We ran WC on Sn3N4 (R-3m) and found that its lowest zone-center optical phonon frequency (negative if imaginary) is -83.17 cm-1.

When Nb₅Fe (P4/mmm) (+1.6% (001) biaxial strain) is calculated with HSE06, the lowest zone-center optical phonon frequency (negative if imaginary) is -26.55 cm-1.

We ran PET-MAD-S 1.6 (machine-learned potential) on ScCu₄Cd (F-43m) (+2.4% (110) biaxial strain) and found that its lowest zone-center optical phonon frequency (negative if imaginary) is 110.7 cm-1.

We ran HISS on NiAuAgIn (I-4m2) (remark: doubtful: differences from other cells or methods may come from unequal k-meshes, smearings or other settings) and found that its lowest zone-center optical phonon frequency (negative if imaginary) is 103.5 cm-1.

We ran HSE06 on Mg2Cd3SeTe4 (R3m) and found that its lowest zone-center optical phonon frequency (negative if imaginary) is 23.16 cm-1.

When MgScTi (P3m1) (in the MgScZr lattice) is calculated with HSE06, the lowest zone-center optical phonon frequency (negative if imaginary) is 87.13 cm-1.

We ran LDA on IrPtGe (F-43m) and found that its lowest zone-center optical phonon frequency (negative if imaginary) is 166.2 cm-1.

When AgAuS2 (C2/m) (+2% uniaxial strain along [100], other dimensions held) is calculated with LDA, the lowest zone-center optical phonon frequency (negative if imaginary) is 51.97 cm-1.

We ran PBEsol on Sr₄Se₂BrCl₃ (Cm) (in the Sr₄Te₂BrCl₃ lattice) and found that its lowest zone-center optical phonon frequency (negative if imaginary) is 51.40 cm-1, its one-third of the trace of the high-frequency dielectric tensor is 3.801 and its direction-averaged n(0) is 1.950.

When Cd5ZnSSe5 (R3) (+1% biaxial strain in the (0001) plane, other dimensions held) is calculated with Stillinger-Weber (force field), the lowest zone-center optical phonon frequency (negative if imaginary) is 77.71 cm-1.

We ran PBEsol on In2GaAlP4 (P3m1) and found that its lowest zone-center optical phonon frequency (negative if imaginary) is 44.64 cm-1, its Tr(κL)/3 at 300 K is 26.95 W/mK, its lattice contribution to the thermal conductivity normal to the c axis at 300 K is 30.24 W/mK, its c-axis phonon thermal conductivity κph at T = 300 K is 20.38 W/mK and its mean phonon thermal conductivity κph at 300 K, excluding phonon-isotope scattering is 27.19 W/mK.

When ScAgTiS₄ (Imma) is calculated with PET-OMAD-S (machine-learned potential), the lowest zone-center optical phonon frequency (negative if imaginary) is 75.05 cm-1.

When NaTl3Br4 (Cmmm) (+3% uniaxial strain along [010], other dimensions held) is calculated with PBEsol, the lowest zone-center optical phonon frequency (negative if imaginary) is 21.99 cm-1, the one-third of the trace of the high-frequency dielectric tensor is 4.636 and the direction-averaged n(0) is 2.153.

When In2Ga2PSb3 (Cm) is calculated with PBEsol, the lowest zone-center optical phonon frequency (negative if imaginary) is 36.30 cm-1.

When Ti₄InSiC₂ (P-6m2) is calculated with PET-OMat-S (machine-learned potential), the lowest zone-center optical phonon frequency (negative if imaginary) is 75.35 cm-1.

When TaIr (Cmmm) is calculated with PBEsol, the lowest zone-center optical phonon frequency (negative if imaginary) is 44.36 cm-1.

We ran r2SCAN on Ag₄Al (Immm) and found that its lowest zone-center optical phonon frequency (negative if imaginary) is 57.66 cm-1.

When La₂PdCuGe₂ (P-6m2) (under uniaxial strain of +2.4% in the [1-100] direction, other dimensions fixed) is calculated with HSE06, the lowest zone-center optical phonon frequency (negative if imaginary) is 34.45 cm-1.

We ran PBEsol on Nb5Cr (Cmmm) and found that its lowest zone-center optical phonon frequency (negative if imaginary) is 125.4 cm-1.

When AgBiW₂O₈ (silver bismuth tungstate) (P-1) is calculated with HSE06, the lowest zone-center optical phonon frequency (negative if imaginary) is -47.89 cm-1.

When Mo₂SSeTe₂ (R3m) is calculated with r²SCAN+rVV10, the lowest zone-center optical phonon frequency (negative if imaginary) is 25.92 cm-1.

When ordered In₀.₈Ga₀.₂Sb (Imm2) is calculated with PET-OMAD-S+D3(BJ) (machine-learned potential), the lowest zone-center optical phonon frequency (negative if imaginary) is 35.97 cm-1, the Tr(κL)/3 at 300 K is 6.826 W/mK and the mean phonon thermal conductivity κph at 300 K, excluding phonon-isotope scattering is 6.853 W/mK.

When Rb₂PdHg₂Cl₈ (C2/m) is calculated with r2SCAN, the lowest zone-center optical phonon frequency (negative if imaginary) is 19.05 cm-1, the one-third of the trace of the high-frequency dielectric tensor is 3.193 and the direction-averaged n(0) is 1.787.

When rhombohedral trinickel carbide is calculated with r2SCAN, the lowest zone-center optical phonon frequency (negative if imaginary) is 135.3 cm-1.